Simulation summary

## hexagonal ScMg3 (P6_3/mmc, #194)
r2SCAN meta-GGA results
density of states within about 0.2 eV of the Fermi level: 0.865 states/eV per atom

## hexagonal AuCu5 (P-62m, #189)
MS-B86bl results
density of states within about 0.2 eV of the Fermi level: 0.314 states/eV per atom

## SrTaIr2Al (I-4m2), on the lattice of SrHfIr2Al
DFT (PBEsol) results
density of states within about 0.2 eV of the Fermi level: 0.728 states/eV per atom
Drude plasma energy (mean over directions): 3.244 eV
Drude plasma energy (in the basal plane): 3.332 eV
Drude plasma energy (along c): 3.061 eV
resistivity times mean free path, ρλ (mean over directions): 16.97 10⁻¹⁶ Ω m²
resistivity times mean free path, ρλ (in the basal plane): 15.99 10⁻¹⁶ Ω m²

## tetragonal Ta3Mg (P4/mmm, #123)
HSE06 hybrid DFT results
density of states within about 0.2 eV of the Fermi level: 0.633 states/eV per atom
mean Fermi velocity: 4.453 10⁵ m/s
shear modulus (Hill average): 65.08 GPa
Young's modulus (Hill average): 163.9 GPa
elastic constant C11: 202.4 GPa
elastic constant C12: 98.99 GPa